Relaxed structures from a DFT study of interstitial Cu near the interface of amorphous HfO2 on amorphous In3GaZn2O8

They can include metastable forms and reference structures, such as a clean host or a free molecule. Learned potentials proposed many of the starting structures, and made any amorphous part.

A periodic cell (CuGa20Hf80In60O320Zn40, charge +1), relaxed in HSE06:
521
Lattice="11 11 0 -11 11 0 0 0 26.6804" pbc="T T T"
In 1.692 20.271 0.216
O 4.315 5.761 0.308
In 1.642 9.304 0.28
O 4.322 16.78 0.296
Cu 6.816 6.868 0.511
O -5.995 11.037 0.514
O 4.941 11.104 0.567
Ga 0.815 4.063 0.744
O -7.564 8.297 0.687
O 3.39 8.289 0.678
Ga 0.776 15.122 0.739
In -1.355 1.805 0.946
O -0.489 5.401 0.923
In -1.417 12.85 0.94
O -0.557 16.482 0.877
O 0.365 7.818 1.136
Zn -5.951 12.881 1.112
Zn 4.929 12.949 1.138
O 0.289 18.843 1.116
O -3.908 16.149 1.327
O -3.986 5.318 1.422
Zn -4.121 7.395 1.412
O -3.592 9.687 1.459
O 7.508 9.698 1.471
O -2.17 7.355 1.553
In -1.423 9.397 1.795
In -1.282 20.434 1.781
O 0.588 2.588 1.913
O 1.931 5.061 1.947
In -6.164 9.532 1.943
In 4.631 9.577 1.914
O 0.655 10.245 1.929
In -9.077 11.969 1.917
O 0.514 13.682 1.931
O 1.904 16.109 1.933
O 0.739 21.247 1.863
In 3.633 6.536 2.068
In 3.635 17.55 2.067
Zn 7.18 11.481 2.179
In -2.124 5.277 2.349
Zn -3.8 11.414 2.328
In 1.712 12.018 2.281
O -2.158 18.477 2.317
Ga 0.702 6.447 2.381
O -7.441 13.183 2.444
Zn 5.916 15.158 2.437
In -2.134 16.286 2.369
Ga 0.698 17.495 2.383
O -1.786 11.428 2.476
O 9.232 11.427 2.485
O 3.466 13.176 2.486
O -4.585 13.284 2.518
O 6.364 13.299 2.541
Zn -5.062 15.138 2.458
Zn 7.054 8.176 2.611
O -5.65 7.642 2.738
O -1.855 3.214 2.772
O -1.887 14.227 2.784
O 5.163 7.759 2.924
O -7.881 10.442 2.927
O 3.02 10.445 3.015
O 2.089 7.341 3.246
O 2.083 18.407 3.215
Zn 3.003 3.847 3.269
Zn 2.99 14.881 3.286
O 4.608 5.068 3.423
O 4.574 16.071 3.423
O 5.751 10.694 3.477
O -5.244 10.708 3.555
O -0.534 5.989 3.651
In 1.466 9.2 3.722
O -0.425 16.804 3.668
In 1.552 20.3 3.723
Zn 4.241 11.877 3.849
O -0.79 9.118 3.895
Zn -6.788 11.868 3.861
O -0.636 20.174 3.938
In -0.021 3.354 4.007
Zn 7.729 13.441 3.969
Zn -3.265 13.465 3.992
In -0.045 14.517 4.012
O -3.134 5.634 4.238
O 0.643 1.303 4.328
O 0.651 12.322 4.266
O -3.121 16.636 4.274
In -1.088 11.155 4.515
In 9.912 11.155 4.532
In -1.733 18.396 4.548
In -5.273 6.596 4.657
In 5.632 6.564 4.732
In -1.808 7.394 4.672
O 7.221 8.176 4.651
O 1.828 4.01 4.751
O 1.847 14.974 4.802
O -3.763 8.109 4.856
O -3.02 11.703 4.95
O 7.965 11.686 4.948
In -4.394 9.948 5.336
In 6.568 9.985 5.315
O -7.549 12.316 5.52
O 3.453 12.311 5.504
O -1.219 3.689 5.643
O 3.747 6.885 5.719
O -3.973 14.12 5.707
O 7.046 14.097 5.694
O -1.235 14.665 5.672
O 3.791 17.918 5.669
O -9.166 9.311 5.779
O 1.789 9.257 5.759
Ga -2.936 4.661 5.853
Ga -2.934 15.672 5.877
In 1.51 12.168 6.246
In 2.589 16.268 6.246
In 2.545 5.228 6.26
O -4.714 5.524 6.345
O -6.278 9.71 6.34
O 4.693 9.697 6.314
In -9.495 12.098 6.266
O -4.702 16.562 6.383
Ga -7.668 8.472 6.543
Ga 3.294 8.465 6.539
O 10.609 11.025 6.537
O -0.353 11.06 6.505
O -1.173 18.893 6.484
O -1.143 7.92 6.551
Ga -6.765 11.403 6.931
Ga 4.219 11.394 6.924
Zn -5.517 14.587 6.912
Zn 5.489 14.593 6.882
Zn 0.244 20.151 6.938
Zn 0.261 9.178 6.977
In -3.397 12.437 6.966
In 7.599 12.422 6.969
O 7.391 10.345 7.19
O -3.569 10.369 7.208
O -5.453 12.569 7.414
O 5.537 12.558 7.397
O 3.815 4.261 7.521
O -2.218 5.301 7.458
O 0.978 5.499 7.517
O 3.818 15.254 7.509
O -2.221 16.289 7.487
O 0.993 16.519 7.486
In -0.458 3.954 7.671
In -0.445 14.972 7.68
O 0.832 2.24 7.922
Ga -1.869 7.03 7.945
O -8.288 11.281 7.926
O 2.693 11.279 7.908
O 0.837 13.259 7.924
Ga -1.875 18.034 7.917
O -1.94 2.3 8.074
O -1.934 13.303 8.08
Zn -4.648 6.049 8.167
Zn -4.642 17.048 8.215
O 2.804 8.103 8.276
O 2.831 19.091 8.276
In -0.709 11.579 8.568
In 10.294 11.566 8.571
O -3.479 7.55 8.741
O 7.525 7.558 8.733
O -4.683 15.08 8.822
O 6.321 15.074 8.806
O 0.452 20.736 8.839
O 0.446 9.763 8.859
Zn 1.455 6.719 9.001
Zn 1.457 17.72 8.986
In 7.008 9.65 9.086
In -3.983 9.654 9.09
O -0.609 7.016 9.292
O -0.618 18.018 9.27
Zn -5.587 12.316 9.432
Zn 5.402 12.311 9.416
Zn -8.879 12.924 9.36
Zn 2.118 12.927 9.366
In -8.415 9.774 9.53
In 2.588 9.78 9.536
In 4.292 4.463 9.572
O -5.991 10.386 9.577
O 4.984 10.381 9.575
In 4.298 15.457 9.555
In -2.995 3.355 9.749
O -1.981 10.042 9.742
O 9.018 10.035 9.725
O 7.272 12.242 9.708
O -3.719 12.265 9.731
O -0.981 4.227 9.793
O -5.737 6.405 9.829
In -2.989 14.36 9.757
O -0.971 15.229 9.797
O 5.266 6.409 9.864
O 3.972 13.447 9.894
O -7.026 13.45 9.893
O 2.65 16.649 10.248
Ga -0.518 19.79 10.249
O 2.652 5.665 10.267
Ga -0.52 8.798 10.265
O -0.587 1.186 10.52
O -0.584 12.194 10.522
O 1.299 8.043 10.716
O -8.7 11.437 10.742
O 2.303 11.44 10.747
O 1.298 19.024 10.705
Ga -1.21 5.899 10.781
Ga -1.207 16.9 10.773
In -4.004 7.046 10.983
In 7.003 7.053 11.014
O 6.619 9.063 11.147
In 3.772 18.177 11.119
O 1.644 2.961 11.188
O -2.999 5.261 11.163
In 3.78 7.179 11.155
O -4.371 9.06 11.16
In -2.491 11.582 11.25
In 8.505 11.573 11.235
O 1.643 13.955 11.196
O -2.997 16.263 11.166
O -1.848 7.657 11.331
O -1.845 18.657 11.326
O -7.448 9.137 11.538
Ga -5.852 10.119 11.54
Ga 5.142 10.119 11.54
In -0.398 3.022 11.569
O 3.547 9.141 11.564
In -0.395 14.025 11.582
O -2.498 2.694 11.76
Zn -10.255 11.377 11.849
Zn 0.742 11.38 11.847
O -2.486 13.702 11.773
In -7.443 12.91 11.924
In 3.553 12.911 11.931
O 4.045 4.069 12.106
In 2.029 4.777 12.113
O -0.211 9.688 12.097
O 4.039 15.059 12.107
In 2.026 15.782 12.105
O -0.206 20.682 12.084
O -0.126 5.23 12.165
O -5.584 11.873 12.221
O 5.415 11.871 12.22
O -0.132 16.229 12.167
O -5.602 6.746 12.538
O 5.409 6.754 12.575
In 1.321 8.333 12.791
In 1.321 19.317 12.78
Zn -2.955 4.205 12.898
Zn -2.943 15.21 12.908
O -2.946 10.7 13.026
O 8.041 10.684 13.001
In -1.888 8.796 13.085
In -1.878 19.795 13.085
O -0.163 1.529 13.154
O 2.603 6.603 13.181
O -0.166 12.515 13.165
O 2.595 17.591 13.166
Ga 4.99 5.086 13.27
Ga 4.965 16.097 13.266
O -8.373 12.013 13.57
O 2.631 12.002 13.584
O -5.8 9.85 13.665
O 5.203 9.849 13.682
O -4.601 15.077 13.796
O 6.392 15.109 13.796
O -0.3 7.496 13.859
O -0.302 18.491 13.861
O 1.245 3.945 13.962
Zn -5.133 8.044 13.97
Zn 5.875 8.05 14.035
O 1.24 14.941 13.956
O -3.273 7.748 14.106
O 7.735 7.74 14.101
Hf -4.626 11.396 14.216
Hf 6.367 11.405 14.194
Zn -7.624 10.368 14.334
O -1.797 4.601 14.404
Hf -0.022 5.587 14.363
Zn 3.387 10.365 14.36
O -1.801 15.605 14.421
Hf -0.026 16.584 14.374
Hf 1.206 2.038 14.686
O -8.762 8.768 14.651
O 2.228 8.773 14.684
Zn 9.809 11.741 14.683
Zn -1.203 11.753 14.71
Hf 1.2 13.045 14.682
O 4.343 5.3 15.009
O 4.321 16.301 15.006
O -5.771 12.915 15.098
O 5.225 12.93 15.083
Hf 3.166 6.985 15.326
Hf 3.14 18.004 15.347
O -10.489 10.967 15.379
O 0.522 10.984 15.414
O -2.902 11.418 15.408
O 8.094 11.44 15.353
Zn -2.711 6.725 15.574
Zn -2.702 17.721 15.573
O -0.549 2.442 15.664
O -6.091 7.968 15.674
O 4.887 8.006 15.72
O -0.548 13.455 15.665
O 1.496 5.947 15.817
Hf -5.149 14.873 15.77
Hf 5.831 14.91 15.762
O 1.49 16.922 15.82
O -0.988 5.949 16.243
O -5.132 10.743 16.175
O 5.888 10.772 16.199
O -8.523 13.393 16.232
O 2.487 13.358 16.231
O -7.876 10.723 16.29
O 3.172 10.684 16.341
O -0.988 16.95 16.265
Hf -1.741 3.867 16.415
O -4.038 5.449 16.393
O -3.494 13.784 16.39
O 7.5 13.808 16.352
Hf -1.741 14.877 16.445
O -3.998 16.416 16.384
Hf 1.378 9.737 16.657
Hf -9.632 9.752 16.675
Hf -6.637 12.197 16.844
Hf 4.366 12.23 16.825
O -3.326 7.931 17.079
O 7.63 7.934 17.073
Hf -5.158 8.919 17.197
O 2.526 7.816 17.3
Hf 5.83 8.972 17.287
Hf -3.174 11.904 17.336
Hf 7.811 11.915 17.272
O -6.303 14.387 17.348
O 4.676 14.408 17.346
O 2.513 18.832 17.271
O -0.181 19.285 17.335
O -0.176 8.278 17.375
O 0.155 4.122 17.584
Hf 0.618 6.383 17.633
O 9.496 10.685 17.643
O 0.151 15.11 17.601
Hf 0.661 17.414 17.644
O -1.464 10.67 17.673
Hf 2.026 3.307 17.916
Hf 2.023 14.294 17.911
O -2.34 4.66 18.2
O -2.354 15.63 18.245
O -1.765 2.072 18.255
O -5.038 12.256 18.317
O 5.979 12.3 18.293
O -1.732 13.051 18.273
Hf -3.91 17.01 18.348
Hf -1.931 19.803 18.303
Hf -3.9 6.015 18.362
O 5.302 7.334 18.408
O -5.662 7.37 18.429
Hf -1.925 8.809 18.362
O -6.474 9.881 18.515
O -3.74 10.028 18.521
O 7.259 10.055 18.522
O 1.396 10.601 18.499
O -9.717 10.691 18.468
O 2.194 5.198 18.703
O 4.586 9.804 18.738
O -7.63 12.881 18.669
O 3.401 12.87 18.683
O 2.207 16.167 18.695
O 0.885 2.131 19.117
O 0.917 13.101 19.079
Hf 3.511 8.061 19.189
Hf -0.433 11.528 19.235
Hf -0.554 0.554 19.264
Hf -0.93 3.68 19.421
Hf -7.373 8.142 19.369
Hf -5.744 13.982 19.434
Hf 5.229 13.983 19.425
Hf -0.92 14.646 19.439
O -4.984 15.795 19.362
O 6.068 15.75 19.375
O -0.311 5.867 19.51
O -2.631 7.18 19.503
O -0.296 16.865 19.506
O -2.636 18.18 19.481
O 1.525 18.705 19.74
O 1.467 7.719 19.751
O -0.884 20.415 19.908
O -0.935 9.486 20.015
Hf -5.093 10.698 20.025
Hf 2.656 11.567 20.084
Hf -8.515 11.666 20.066
Hf 6.264 10.999 20.165
O 6.81 13.252 20.511
O -4.158 13.418 20.501
Hf 1.536 5.777 20.633
O 3.667 6.628 20.624
Hf 1.556 16.764 20.605
O 3.659 17.553 20.623
O -1.151 2.005 20.709
O -2.296 4.481 20.718
O -8.29 9.711 20.725
O -6.482 12.033 20.708
O -1.078 12.865 20.712
O 2.982 9.583 20.764
O 4.581 12.049 20.761
O -2.22 15.474 20.777
O -5.929 9.034 20.898
O 0.511 4.011 21.025
O 0.798 11.115 20.994
O -10.381 11.184 21
O 0.543 14.959 21.006
Hf -1.681 6.321 21.144
O 8.005 10.877 21.065
O -6.706 14.687 21.126
O 4.343 14.696 21.14
Hf -1.69 17.35 21.132
Hf 0.783 9.047 21.227
Hf 0.684 20.065 21.179
O -3.675 10.618 21.389
O 5.86 9.6 21.665
O -8.7 12.921 21.692
O 2.365 12.916 21.651
O 0.129 6.973 21.893
O 0.124 17.965 21.872
Hf 7.496 14.426 21.956
Hf -3.532 14.488 21.979
Hf 0.33 2.152 22.067
O -2.944 7.59 22.085
Hf 0.414 13.108 22.053
O -2.971 18.613 22.076
Hf 4.402 5.502 22.179
Hf 4.441 16.511 22.2
O -4.546 5.168 22.394
O -4.588 16.209 22.379
O 2.287 5.649 22.515
Hf 7.979 9.57 22.533
O 2.298 16.625 22.497
Hf -7.1 9.156 22.574
Hf 4.057 9.207 22.637
Hf -2.76 9.5 22.645
Hf -6.856 13.152 22.633
Hf 4.144 13.191 22.667
O -0.909 20.376 22.739
O 2.023 8.566 22.835
O -0.74 9.395 22.789
O 1.96 19.574 22.815
O -2.091 5.369 23.066
O -6.791 11.046 23.102
O -2.142 16.39 23.11
O 4.051 11.13 23.173
O -4.813 13.347 23.242
O 6.192 13.321 23.235
O -2.109 13.604 23.226
O -2.152 2.631 23.29
O 4.832 7.341 23.255
O -6.219 7.38 23.251
O 4.051 4.064 23.617
O 4.07 15.091 23.618
O 0.555 0.655 23.684
O 0.639 11.674 23.73
O 0.395 3.235 23.811
Hf -3.695 6.566 23.797
Hf 1.356 6.887 23.798
O 0.449 14.215 23.791
Hf -3.737 17.608 23.78
Hf 1.386 17.856 23.754
O -2.367 10.898 24.218
O 8.523 10.897 24.206
O -3.679 8.622 24.258
O 7.214 8.632 24.285
O -7.827 12.825 24.519
Hf -1.254 15.144 24.47
Hf -1.295 4.226 24.564
Hf -3.455 12.657 24.618
O 3.24 12.955 24.636
Hf -0.574 21.22 24.578
Hf -0.469 10.256 24.676
Hf 7.507 12.707 24.697
O -7.259 9.218 24.832
O 3.841 9.217 24.789
O -0.048 16.885 24.822
O -0.039 5.91 24.916
O -4.863 11.165 24.917
O -5.216 5.837 24.99
O 5.798 5.817 25.03
O 2.821 6.312 25.023
O 6.105 11.205 24.977
O 2.808 17.302 25.023
Hf 1.132 1.862 25.242
O 0.58 8.504 25.237
Hf -6.877 11.134 25.242
O 0.571 19.483 25.189
Hf 4.083 11.165 25.275
Hf 1.177 12.888 25.305
O -2.945 14.477 25.411
O -2.976 3.507 25.503
O -2.549 6.212 25.471
Hf 4.484 7.401 25.546
O -2.587 17.391 25.522
Hf 3.781 4.343 25.571
Hf -6.511 7.395 25.562
Hf 3.808 15.322 25.582
Hf 7.3 9.864 26.039
O -0.203 0.531 26.134
Hf -3.699 9.885 26.064
O -0.421 3.106 26.209
O -1.7 9.156 26.212
O -0.213 11.597 26.187
O -0.426 14.155 26.198
Zn -4.326 15.462 26.23
Hf -0.87 18.108 26.202
O -1.707 20.107 26.211
O 2.125 3.493 26.255
Zn -4.271 4.688 26.305
O 2.111 14.552 26.288
Hf -0.961 7.12 26.351
O 2.304 11.252 26.377
O -5.816 14.142 26.355
O 5.245 14.219 26.425
O -4.974 8.321 26.549
O -8.644 11.322 26.474
O 5.933 8.437 26.606
O 7.933 11.949 26.65
O -3.075 11.977 26.595
